Calculated properties

Compound & System & Method & Remark & Infrared intensity per cell of a single line as high as the gain peak [km/mol] \\
\hline
clean Si(111)-2×2 with adatoms & gain peak (mostly the symmetric Si-H stretch of SiH2 bonded to C and Si) in the infrared difference spectrum (after less before, reacting groups only, field normal to the surface, 20 cm-1 line width) of the step SiH3CH3(g) → SiH2CH3* + H* (at an adatom and the nearest rest atom (bare Si and bare Si)), 1.5 nm² supercell & r2SCAN+rVV10 & not checked against measurements; this method's intensities are noisy on Si and Ge, and weak ones by twofold or more; the product may have lower forms & 6.4 \\